When the Mo/MoO2/Mo trilayer of bcc Mo(110) and approximately 4 Å of MoO2 quenched from the melt (best of 3 small samples by total energy, bottom/middle/top order, close-packed rows ∥ close-packed rows) is calculated with r²SCAN (remark: a learned potential made the glass; the film has reacted with the leads), the average Bader charge per O atom in the interlayer is -1.16 e and the average Bader charge per Mo atom in the interlayer is 1.15 e.